Computed values

We ran WC on Pd3CuZn2 [P4/mmm] and found that its density of states within about 0.4 eV of the Fermi level is 0.282 states/eV per atom.
When monoclinic SnCdAu₂S₃Se [#8] (in the Ag₂CdSnS₃Se lattice) is calculated with HSE06 (remark: without LO-TO splitting), the highest zone-center phonon is 362 cm-1.
We ran r2SCAN+SOC on orthorhombic intermetallic BaAgZn₂Ga [#44] and found that its calculated band gap is 0.00 eV.
When rhombohedral SrBaRbO₆Cl [#160] is calculated with rMS-RPBEl (remark: doubtful: it includes the strain energy of another functional's geometry), the formation energy is -0.88 eV/atom.